Computed values

The neutral N vacancy (VN) (site 2 of 3) in Hf4ZrN5 in R-3m (40-site supercell, all Δμ = 0 relative to the elemental phases) was studied in MACE-MPA-0 (machine-learned potential), where its defect formation energy equals 3.21 eV.
A neutral Te antisite on the Se site (TeSe) (site 2 of 6) in TeSe5 in P1 (in the tellurium-rich limit, using a cell of 36 atoms) was studied in MACE-MPA-0+D3(BJ) (machine-learned potential) (remark: doubtful: it relaxed to a cell whose proportions differ from the given one's by over 8%), where its defect formation energy equals 0.13 eV.
A neutral interstitial Cu atom (Cu(i)) in GeSi2 in C2/m (in the germanium-rich limit, using a cell of 36 atoms) was studied in RPBE (remark: doubtful: it includes the strain energy of another functional's geometry), where its defect formation energy equals 1.64 eV.
The neutral Hf vacancy (VHf) in tetragonal hafnium dioxide (in the oxygen-rich limit, using a cell of 48 atoms) was studied in r²SCAN+D3(BJ)-ATM (remark: doubtful: it includes the strain energy of another functional's geometry), where its defect formation energy equals 5.98 eV.
A neutral Ti antisite on the Ru site (TiRu) in B2 TiRu in Pm-3m (in the ruthenium-rich limit, using a cell of 32 atoms) was studied in r2SCAN meta-GGA, where its defect formation energy equals 3.92 eV.
Within LAK, the neutral N vacancy (VN) in HfWCN in P3m1 (36-site supercell, all Δμ = 0 relative to the elemental phases) (remark: doubtful: it includes the strain energy of another functional's geometry) is found to have a defect formation energy of 3.77 eV.
A neutral O self-interstitial (O(i)) in indium gallium zinc oxide in Imma (28-site supercell, all Δμ = 0 relative to the elemental phases) was studied in DFT (PBE) (remark: doubtful: it includes the strain energy of another functional's geometry), where its defect formation energy equals 2.10 eV.
A neutral interstitial H atom (H(i)) in TiNb2MoN4 in P2/m (32-site supercell, all Δμ = 0 relative to the elemental phases) was studied in SevenNet-0 (machine-learned potential), where its defect formation energy equals 1.62 eV.
A neutral Se antisite on the Pd site (SePd) in palladium diselenide in Pa-3 (in the palladium-rich limit, using a cell of 24 atoms) was studied in DFT (PBE) (remark: doubtful: it includes the strain energy of another functional's geometry), where its defect formation energy equals 2.77 eV.
A neutral Ta antisite on the Ti site (TaTi) in TaTiC2 in P4/mmm (32-site supercell, all Δμ = 0 relative to the elemental phases) was studied in DFT (PBE), where its defect formation energy equals 0.57 eV.
The neutral Sb vacancy (VSb) (site 3 of 3) in a sheet of BiSb3Se4Te2 (20-site supercell, all Δμ = 0 relative to the elemental phases) was studied in r2SCAN meta-GGA, where its defect formation energy equals 2.10 eV.
Within DFT (PBE), a neutral Pb self-interstitial (Pb(i)) in BaPbSSe in R3m (28-site supercell, all Δμ = 0 relative to the elemental phases) is found to have a defect formation energy of 2.28 eV.